Simulation summary

We ran HSE06 on r2SCAN+rVV10 geometries on a slab model of the orthorhombic Pca21 HfO₂ (010) surface (free-standing, 6 cation layers) (P ∥ c, 2 × (O → NH) per face, 26 Å² cell) (remark: not checked against measurements; the bare film is only metastable) and found that its reaction energy ΔE per replacement of O with NH on the pristine film, consuming NH₃ and releasing H₂O (negative if favourable) is 0.804 eV.
When a surface Ag atom (bonded to 9 Ag, and to Ti of the adsorbate; level with the adsorbate-free surface's top heavy atom; one of 2 alike) beside the adsorbed product of the step TiCl4 → TiCl3* + Cl* on bare Ag(111) (coverage 0.87 per nm²) is calculated with r2SCAN ΔSCF on r2SCAN+rVV10 geometries (remark: its lab check passed, but had no case like this; the product may have lower forms), the Ag 3d5/2 binding energy (referenced to the Fermi level, calibrated to one measured line) is 368.19 eV, the Ag 3d5/2 binding energy shift relative to the substrate peak is -0.13 eV, the initial-state Ag 3d5/2 chemical shift referenced to the substrate signal is -0.20 eV and the screening component of the substrate-referenced silver 3d5/2 binding-energy shift is 0.07 eV.
We ran harmonic transition-state theory on optB88-vdW//rev-vdW-DF2 on the reaction HCOOH* → CHOH* + O* on Mo(321) precovered with 6.3 Br per nm² (1.11 nm² cell) (remark: the same calculation in rev-vdW-DF2 missed its lab check on clean surfaces' barriers; any barrier to entering the layer is left out) and found that its base-10 logarithm of the reaction probability per incident gas molecule at 300 °C, if not blocked by the layer is -0.5.
We ran r2SCAN-D4/SMD//B3LYP-D4 on the aqueous cleavage of the Si-N bond of Si(OSi(OH)3)(OH)2-NHSiH3 (a cluster model of nitride with silica on it) by HF with H3PO4 (3 additional explicit water molecules, 1 M preassociated etchant, associative pathway) (remark: this method missed its lab check) and found that its G(reactant complex) − G(separated reactants) at 25 °C is 1.7 kJ/mol, its ΔG of TS1 for Si-F bond formation at 25 °C with respect to the separate reactants is 13.1 kJ/mol, its G(adduct intermediate) − G(separated reactants) at 25 °C is -24.6 kJ/mol, its ΔG of TS2 vs. separated reactants (Si–N cleavage, 25 °C) is -18.9 kJ/mol and its free energy of the product complex with respect to the isolated reactants at 25 °C is -69.8 kJ/mol.
When the gas-phase dissociative ionization e⁻ + AsMe2(SiMe3) → AsMe(SiMe3)⁺ (rearranged) + CH3 + 2 e⁻ is calculated with ωB97M-V//ωB97X-D3(BJ) (remark: not checked against measurements), the thermochemical threshold Eth(0 K) is 9.85 eV.
When an O atom (bonded to 4 In; 2.66 Å from the defect) at interstitial H (charge -1; as H on metal; nearest metals In at 1.9 Å, In at 2.1 Å, In at 2.9 Å, In at 3.3 Å and In at 3.4 Å) in amorphous-phase In₂O₃ is calculated with DFT (r2SCAN) (remark: not checked against measurements; a learned potential made the glass; usually not the lowest form at this charge; without the cell's charged background, about 0.2 eV higher per unit of positive charge; with the core hole its sign may differ), the initial-state oxygen 1s core-electron binding energy minus its mean value in the film without defects is -0.42 eV and the initial-state O 1s core-level shift (CLS) from the same atom's binding energy in the pristine structure is 0.03 eV.
When an N atom (bonded to 4 Ti at 2.04 to 2.20 Å and 1 Hf at 2.30 Å; 2.1 Å from the defect's centre; in the electrode's outer plane against the amorphous HfO2) at a Ti vacancy (in the electrode's outer plane against the amorphous HfO2) in a stack of HfO₂/SiO₂ (both amorphous) between (001)-oriented TiN electrodes with O added at an areal density of 1.7 nm⁻² is calculated with r2SCAN ΔSCF (remark: atoms' shifts narrowly missed their lab check; one small model of the interface; the stack has a lower, rebuilt form), the N 1s binding energy shift with respect to the same atom without the defect is -0.59 eV.
When an IrO₂(100)(O-terminated)/HfO₂(001)/IrO₂(100)(O-terminated) supercell in short circuit, with HfO₂ in the monoclinic P21/c phase (8 cation planes thick, clamped to the polar phase's lattice, twofold axis a along the polar phase's long axis, rutile IrO2 strained to fit the film, abrupt single-domain model, at the narrower of its two interfaces) is calculated with r2SCAN+rVV10 (remark: not checked against measurements; the electrode is strained by up to 5.1%; an electrode reconstructed; the film reconstructed here), the N_contacts/A for O(film)–Ir(electrode) is 8.9 per nm², the minimum d(O–Ir) across the interface (film O, electrode Ir) is 1.95 angstrom, the mean separation of film O and electrode Ir atoms in contact across the interface is 2.06 angstrom, the N_contacts/A for Hf(film)–O(electrode) is 10.2 per nm², the minimum d(Hf–O) across the interface (film Hf, electrode O) is 2.02 angstrom and the mean separation of film Hf and electrode O atoms in contact across the interface is 2.22 angstrom.
We ran hybrid DFT (HSE06) on a Si dangling bond (backed by three Si, a centre of the Pb family) near the interface of SiO₂/Si(001) (model 3) (0.9 Å into the Si from interface 1, total charge 0, reaction: Si-H + HCl → Si-Cl + H2) (remark: one path at one site in one model; not checked against measurements) and found that its energy of the initial state with respect to a lone neutral passivated site and a free HCl molecule is 0.75 eV, its transition-state energy relative to the isolated neutral passivated site and gas-phase HCl is 1.71 eV, its final-state energy relative to the isolated neutral passivated site and gas-phase HCl is 0.02 eV and its reaction energy for infinitely separated reactants and products is -0.36 eV.
When the Ba_As defect in α-As₂Te₃ (Wyckoff letter i, multiplicity 4, bonded to 3 Te, mean bond length 2.67 Å) is calculated with DD-RSH-CAM (remark: a lower state may be missing; a charge may not be stable; a further charge may be stable; this method missed its lab check), the max. stable charge state q is 1 e and the minimum stable charge state is -1 e.
When F hopping between interstitial positions in cubic RuTi (Pm3̄m) (rate-limiting transition state for 3D diffusion, F with 2 Ti and 3 Ru neighbors) is calculated with DFT (r2SCAN), the lower vibrational energy ħω of F perpendicular to the migration path (host atoms fixed) is 28 meV and the upper local-mode energy ħω_⊥ of fluorine transverse to the path (frozen host) is 82 meV.
When an O atom (neighbours In at 2.12 Å (which has 6 O), In at 2.17 Å (5 O), In at 2.17 Å (5 O), In at 2.43 Å (6 O); 3.64 Å from the defect) at an O vacancy holding one H (charge +1; as H on metal; the missing O was bonded to 3 In; nearest metals In at 1.9 Å, In at 2.0 Å, In at 2.1 Å, Zn at 3.5 Å and In at 3.5 Å) in indium zinc oxide (amorphous, 5 In per 1 Zn) is calculated with DFT (r2SCAN) (remark: not checked against measurements; a learned potential made the glass; without the cell's charged background, about 0.2 eV higher per unit of positive charge; with the core hole its sign may differ), the initial-state oxygen 1s core-electron binding energy minus its mean value in the film without defects is -0.23 eV and the initial-state O 1s core-level shift (CLS) from the same atom's binding energy in the pristine structure is -0.49 eV.
When a perovskite-type SrTiO₃/SrHfO₃ superlattice with (001) interfaces (layers alternately 1 and 3 cation planes thick, stress-free, Pc space group) is calculated with r2SCAN+rVV10 (remark: not checked against measurements), the ECN of Ti is 4.9, the largest deviation of Ti from its ideal lattice site is 0.20 angstrom, the mean hafnium–ligand distance is 2.070 angstrom, the shortest Hf–X bond (X = any bonded atom) is 2.051 angstrom, the ECN of Hf is 6 and the largest deviation of Hf from its ideal lattice site is 0.09 angstrom.
When substitutional Y on the Ti site in amorphous TiB₂ (unweighted average over sites) is calculated with DFT (r2SCAN) (remark: not checked against measurements; a learned potential made the glass; some hops end in hardly any well; sites were chosen for an easy hop of the host's atom), the energy barrier for hopping into an adjacent Ti vacancy is 1.07 eV.
We ran r2SCAN+rVV10 on rescaled PBEsol geometries on adsorbed atomic F on the (111) surface of Co (Fm-3m) (unreconstructed, with the B step (close-packed, with a triangular microfacet), on the vicinal (332) surface with terraces 11.3 Å wide, one F per 7.3 Å of step, with F in the terrace's middle, in an fcc hollow, bonded to 3 Co of the terrace) (remark: not checked against measurements) and found that its E − E(most stable terrace site) is 0.17 eV.
When an O atom (bonded to 1 In, 2 Ga and 1 Zn at 1.88 to 2.22 Å) in amorphous In-Ga-Zn oxide (In:Ga:Zn = 1:2:1) (defect-free, quenched sample 8) is calculated with LAK on r2SCAN geometries (remark: such values missed their lab check; a learned potential made the glass), the ¹⁷O quadrupole coupling C_Q (eQV_zz/h) is 2.16 MHz.